At the r2SCAN+U level, Ni3OF5 (P2/m) shows an electron effective mass along the b axis of 4.5 m_e and an effective mass of electrons along the crystallographic a axis of 11 m_e. According to r2SCAN+rVV10, Sc$_{2}$ErTl$_{3}$Te$_{6}$ (#12) has an n-type DOS effective mass of 4.0 m_e, an electron effective density of states (Nc) at 300 K of 2e+20 per cm³, an energy separation between the two lowest conduction bands of 0.04 eV, a hole effective mass of 0.20 m_e, a valence-band density-of-states effective mass of 0.21 m_e and a valence band effective density of states N$_{v}$ at 300 K of 2.4e+18 per cm³. According to r2SCAN+rVV10, Tl2Cu(SeO3)2 (C2/m) has an electron effective mass along the b axis of 3.7 m_e and an electron effective mass at 16° from the normal to the ab plane of 18 m_e. At the DFT (r2SCAN) level, GaAg$_{3}$Ca$_{2}$ (#8) shows an Im ε$_{inter}$ at ħω = 3 eV of 5.3 and an Im ε$_{inter}$ at ħω = 5 eV of 4.2. According to r2SCAN+rVV10, TeO$_{2}$F$_{2}$ (#123) has a calculated minimum direct band gap of 2.64 eV and a calculated SOC-corrected band gap of 1.08 eV. At the r2SCAN+rVV10 level, C17H13AgClN3S (P-1) shows an electric field gradient V$_{zz}$ at Ag of -24.2 ×10²¹ V/m², an EFG asymmetry parameter η at the Ag site of 0.47, an electric field gradient V$_{zz}$ at S of 17.1 ×10²¹ V/m², an EFG asymmetry parameter η at the S site of 0.90, a magnitude of the S quadrupole coupling constant of 28.7 MHz and a highest ν$_{NQR}$(S) of 16.2 MHz. According to DFT (r2SCAN), Sn$_{3}$FeHf$_{5}$ (#193) has a total DOS at the Fermi energy calculated with SOC of 0.61 per eV per atom. At the r2SCAN+rVV10 level, NaCsS (#129) shows a bulk modulus B of 25 GPa.